Calculated properties

AlN, Sr(Al), charge +2, spin 3/2, about Cs symmetry, nucleus: Al with 4 N at 1.87 to 1.92 Å, 1.92 Å from the atom with the most spin
functional: HSE06 hybrid DFT
remark: the ground state is unsure
²⁷Al nuclear quadrupole coupling constant (NQCC): 7.81 MHz
η_EFG: 0.02
integrated spin magnetization in the atom's Voronoi volume: -0.005 electrons
site-projected net spin of s character (PAW sphere): -0.003 electrons
integrated p spin density inside the atomic PAW sphere: -0.006 electrons
N_d↑ − N_d↓ in the atom's PAW sphere: 0.003 electrons